Calculated properties

DFT-r2SCAN predicts that amorphous Co87B13 (remark: a learned potential made the glass) has a harmonic heat capacity (500 K) of 0.450 J/(g K) and a harmonic heat capacity (600 K) of 0.457 J/(g K).
r2SCAN+rVV10 predicts that amorphous B0.61H0.31N0.08 (density 1.175 g/cm³) (remark: a learned potential made the glass) has a harmonic heat capacity (100 K) of 0.262 J/(g K), a harmonic heat capacity (150 K) of 0.482 J/(g K), a harmonic heat capacity (200 K) of 0.750 J/(g K), a harmonic heat capacity (250 K) of 1.03 J/(g K), a harmonic heat capacity (300 K) of 1.29 J/(g K) and a harmonic heat capacity (400 K) of 1.70 J/(g K).
r2SCAN+rVV10 gives amorphous In41Sn40Ga19 oxide (remark: a learned potential made the glass) a harmonic heat capacity (100 K) of 0.165 J/(g K), a harmonic heat capacity (150 K) of 0.243 J/(g K), a harmonic heat capacity (200 K) of 0.304 J/(g K), a harmonic heat capacity (250 K) of 0.349 J/(g K), a harmonic heat capacity (300 K) of 0.382 J/(g K) and a harmonic heat capacity (400 K) of 0.424 J/(g K).
r2SCAN+rVV10 predicts that amorphous Zr0.32Ge0.05Te0.63O2 (remark: a learned potential made the glass) has a harmonic heat capacity (500 K) of 0.462 J/(g K) and a harmonic heat capacity (600 K) of 0.477 J/(g K).
r2SCAN+rVV10 predicts that amorphous In0.55Zn0.45O1.275 (remark: a learned potential made the glass) has a harmonic heat capacity (500 K) of 0.461 J/(g K) and a harmonic heat capacity (600 K) of 0.473 J/(g K).
r2SCAN+rVV10 predicts that amorphous Si65La18Ti11Zr6 oxide (remark: a learned potential made the glass) has a harmonic heat capacity (500 K) of 0.707 J/(g K) and a harmonic heat capacity (600 K) of 0.746 J/(g K).
r2SCAN+rVV10 gives amorphous ZnO-MgO-In2O3-Ga2O3 (33.7 mol% MgO, 6.7 mol% In2O3 and 5.6 mol% Ga2O3, balance ZnO) (remark: a learned potential made the glass) a harmonic heat capacity (100 K) of 0.227 J/(g K), a harmonic heat capacity (150 K) of 0.338 J/(g K), a harmonic heat capacity (200 K) of 0.424 J/(g K), a harmonic heat capacity (250 K) of 0.487 J/(g K), a harmonic heat capacity (300 K) of 0.532 J/(g K) and a harmonic heat capacity (400 K) of 0.587 J/(g K).
r2SCAN+rVV10 gives amorphous C61H39 at 1.629 g/cm³ (remark: a learned potential made the glass) a harmonic heat capacity (500 K) of 1.67 J/(g K) and a harmonic heat capacity (600 K) of 1.91 J/(g K).
r2SCAN+rVV10 predicts that amorphous Y2O3/Al2O3-doped SiO2 (10.5 mol% Y2O3 and 5.8 mol% Al2O3) (remark: a learned potential made the glass) has a harmonic heat capacity (100 K) of 0.244 J/(g K), a harmonic heat capacity (150 K) of 0.376 J/(g K), a harmonic heat capacity (200 K) of 0.486 J/(g K), a harmonic heat capacity (250 K) of 0.576 J/(g K), a harmonic heat capacity (300 K) of 0.651 J/(g K) and a harmonic heat capacity (400 K) of 0.762 J/(g K).
r2SCAN+rVV10 gives amorphous Si89B11 oxynitride with 10% N (remark: a learned potential made the glass; the cells have voids) a harmonic heat capacity (500 K) of 0.987 J/(g K) and a harmonic heat capacity (600 K) of 1.06 J/(g K).
DFT-r2SCAN predicts that amorphous Fe57B25Nb18 (remark: a learned potential made the glass) has a harmonic heat capacity (100 K) of 0.210 J/(g K), a harmonic heat capacity (150 K) of 0.298 J/(g K), a harmonic heat capacity (200 K) of 0.352 J/(g K), a harmonic heat capacity (250 K) of 0.387 J/(g K), a harmonic heat capacity (300 K) of 0.411 J/(g K) and a harmonic heat capacity (400 K) of 0.438 J/(g K).
r2SCAN+rVV10 predicts that amorphous In0.37Sn0.36Zn0.27O1.545 (remark: a learned potential made the glass) has a harmonic heat capacity (100 K) of 0.173 J/(g K), a harmonic heat capacity (150 K) of 0.252 J/(g K), a harmonic heat capacity (200 K) of 0.313 J/(g K), a harmonic heat capacity (250 K) of 0.357 J/(g K), a harmonic heat capacity (300 K) of 0.389 J/(g K) and a harmonic heat capacity (400 K) of 0.429 J/(g K).
DFT-r2SCAN predicts that amorphous Fe82B14Si4 (remark: a learned potential made the glass) has a harmonic heat capacity (100 K) of 0.234 J/(g K), a harmonic heat capacity (150 K) of 0.333 J/(g K), a harmonic heat capacity (200 K) of 0.391 J/(g K), a harmonic heat capacity (250 K) of 0.427 J/(g K), a harmonic heat capacity (300 K) of 0.449 J/(g K) and a harmonic heat capacity (400 K) of 0.475 J/(g K).
r2SCAN+rVV10 predicts that amorphous SiO2-GeO2-TiO2-BaO (22 mol% GeO2, 22 mol% TiO2 and 6 mol% BaO, balance SiO2) (remark: a learned potential made the glass) has a harmonic heat capacity (500 K) of 0.757 J/(g K) and a harmonic heat capacity (600 K) of 0.798 J/(g K).
r2SCAN+rVV10 predicts that amorphous Si71P18Ca11 oxide (remark: a learned potential made the glass) has a harmonic heat capacity (500 K) of 0.950 J/(g K) and a harmonic heat capacity (600 K) of 1.01 J/(g K).
r2SCAN+rVV10 gives amorphous As44Se36Ga20 (remark: a learned potential made the glass) a harmonic heat capacity (100 K) of 0.221 J/(g K), a harmonic heat capacity (150 K) of 0.270 J/(g K), a harmonic heat capacity (200 K) of 0.294 J/(g K), a harmonic heat capacity (250 K) of 0.306 J/(g K), a harmonic heat capacity (300 K) of 0.313 J/(g K) and a harmonic heat capacity (400 K) of 0.321 J/(g K).
r2SCAN+rVV10 predicts that amorphous C0.63H0.2Si0.1N0.07 (density 2.733 g/cm³) (remark: a learned potential made the glass; the glass is under strong stress) has a harmonic heat capacity (100 K) of 0.125 J/(g K), a harmonic heat capacity (150 K) of 0.270 J/(g K), a harmonic heat capacity (200 K) of 0.431 J/(g K), a harmonic heat capacity (250 K) of 0.594 J/(g K), a harmonic heat capacity (300 K) of 0.751 J/(g K) and a harmonic heat capacity (400 K) of 1.03 J/(g K).
r2SCAN+rVV10 gives amorphous Ta2O5-HfO2-TiO2-GeO2 (24.9 mol% TiO2, 23.7 mol% GeO2 and 18.3 mol% Ta2O5, balance HfO2) (remark: a learned potential made the glass) a harmonic heat capacity (500 K) of 0.417 J/(g K) and a harmonic heat capacity (600 K) of 0.433 J/(g K).
DFT-r2SCAN gives amorphous Fe69Nb18B13 (remark: a learned potential made the glass) a harmonic heat capacity (500 K) of 0.423 J/(g K) and a harmonic heat capacity (600 K) of 0.429 J/(g K).
r2SCAN+rVV10 gives amorphous La2O3/SiO2-doped HfO2 (10.5 mol% La2O3 and 5.5 mol% SiO2) (remark: a learned potential made the glass) a harmonic heat capacity (100 K) of 0.125 J/(g K), a harmonic heat capacity (150 K) of 0.183 J/(g K), a harmonic heat capacity (200 K) of 0.228 J/(g K), a harmonic heat capacity (250 K) of 0.261 J/(g K), a harmonic heat capacity (300 K) of 0.286 J/(g K) and a harmonic heat capacity (400 K) of 0.317 J/(g K).
DFT-r2SCAN predicts that amorphous Ni78Hf22 (remark: a learned potential made the glass; some cells are partly ordered) has a harmonic heat capacity (500 K) of 0.286 J/(g K) and a harmonic heat capacity (600 K) of 0.288 J/(g K).
r2SCAN+rVV10 predicts that amorphous Zn0.46In0.35Ga0.19O1.27 (remark: a learned potential made the glass) has a harmonic heat capacity (100 K) of 0.200 J/(g K), a harmonic heat capacity (150 K) of 0.286 J/(g K), a harmonic heat capacity (200 K) of 0.351 J/(g K), a harmonic heat capacity (250 K) of 0.398 J/(g K), a harmonic heat capacity (300 K) of 0.432 J/(g K) and a harmonic heat capacity (400 K) of 0.473 J/(g K).
DFT-r2SCAN predicts that amorphous Fe57Ni27Ta16 (remark: a learned potential made the glass; some cells are partly ordered) has a harmonic heat capacity (500 K) of 0.317 J/(g K) and a harmonic heat capacity (600 K) of 0.319 J/(g K).
DFT-r2SCAN predicts that amorphous Fe56Co25B14Zr5 (remark: a learned potential made the glass) has a harmonic heat capacity (100 K) of 0.230 J/(g K), a harmonic heat capacity (150 K) of 0.320 J/(g K), a harmonic heat capacity (200 K) of 0.372 J/(g K), a harmonic heat capacity (250 K) of 0.403 J/(g K), a harmonic heat capacity (300 K) of 0.423 J/(g K) and a harmonic heat capacity (400 K) of 0.446 J/(g K).
r2SCAN+rVV10 gives amorphous C0.58H0.42 (density 1.944 g/cm³) (remark: a learned potential made the glass; the glass is under strong stress) a harmonic heat capacity (500 K) of 1.68 J/(g K) and a harmonic heat capacity (600 K) of 1.93 J/(g K).
r2SCAN+rVV10 predicts that amorphous Te58Se22Ge20 (remark: a learned potential made the glass) has a harmonic heat capacity (500 K) of 0.232 J/(g K) and a harmonic heat capacity (600 K) of 0.233 J/(g K).
r2SCAN+rVV10 predicts that amorphous Na2O/ZnO-doped SiO2 (8.1 mol% Na2O and 5.4 mol% ZnO) (remark: a learned potential made the glass) has a harmonic heat capacity (100 K) of 0.292 J/(g K), a harmonic heat capacity (150 K) of 0.439 J/(g K), a harmonic heat capacity (200 K) of 0.560 J/(g K), a harmonic heat capacity (250 K) of 0.659 J/(g K), a harmonic heat capacity (300 K) of 0.743 J/(g K) and a harmonic heat capacity (400 K) of 0.869 J/(g K).
r2SCAN+rVV10 predicts that amorphous Te80Ge13Ga7 (remark: a learned potential made the glass) has a harmonic heat capacity (500 K) of 0.212 J/(g K) and a harmonic heat capacity (600 K) of 0.213 J/(g K).
DFT-r2SCAN gives amorphous Zr81Co19 (remark: a learned potential made the glass) a harmonic heat capacity (100 K) of 0.213 J/(g K), a harmonic heat capacity (150 K) of 0.252 J/(g K), a harmonic heat capacity (200 K) of 0.269 J/(g K), a harmonic heat capacity (250 K) of 0.277 J/(g K), a harmonic heat capacity (300 K) of 0.282 J/(g K) and a harmonic heat capacity (400 K) of 0.287 J/(g K).
r2SCAN+rVV10 gives amorphous HfO2-TiO2-La2O3 (25.6 mol% TiO2 and 11.1 mol% La2O3, balance HfO2) (remark: a learned potential made the glass) a harmonic heat capacity (500 K) of 0.379 J/(g K) and a harmonic heat capacity (600 K) of 0.391 J/(g K).
r2SCAN+rVV10 predicts that amorphous HfO2-Lu2O3 (30.7 mol% Lu2O3, balance HfO2) (remark: a learned potential made the glass) has a harmonic heat capacity (500 K) of 0.304 J/(g K) and a harmonic heat capacity (600 K) of 0.313 J/(g K).
r2SCAN+rVV10 gives amorphous Al62Hf38 oxide (remark: a learned potential made the glass) a harmonic heat capacity (100 K) of 0.141 J/(g K), a harmonic heat capacity (150 K) of 0.230 J/(g K), a harmonic heat capacity (200 K) of 0.306 J/(g K), a harmonic heat capacity (250 K) of 0.368 J/(g K), a harmonic heat capacity (300 K) of 0.415 J/(g K) and a harmonic heat capacity (400 K) of 0.478 J/(g K).